Q: What does HSE06 give for a zinc vacancy defect in zincite (ZnO) (charge +1, spin 3/2, about C3v symmetry, nucleus: Zn with 4 O at 1.96 to 1.98 Å, 3.58 Å from the atom with the most spin, mean of 3 alike) (remark: the isotropic part lacks core polarization)?
A: The principal component of A(⁶⁷Zn) with the smallest absolute value is -0.54 MHz, the middle ⁶⁷Zn A-tensor principal value (ordered by magnitude) is -0.64 MHz and the ⁶⁷Zn principal hyperfine coupling constant (largest in magnitude) is -0.71 MHz.

Task: estimate the HSE06 result for an oxygen–gallium divacancy (Vac_O–Vac_Ga) in monoclinic ZnGaInO4 [No. 10] (Ga and Zn ordered in rows, charge 0, spin 1/2, on the O site with 2 Ga and 2 Zn at a mean 1.99 Å, about C1 symmetry, nucleus: Zn with 4 O at 1.91 to 2.00 Å, 2.34 Å from the atom with the most spin) (remark: the isotropic part lacks core polarization).
Answer: principal component of A(⁶⁷Zn) with the smallest absolute value -18.2 MHz, middle ⁶⁷Zn A-tensor principal value (ordered by magnitude) -26.2 MHz and ⁶⁷Zn principal hyperfine coupling constant (largest in magnitude) -27.5 MHz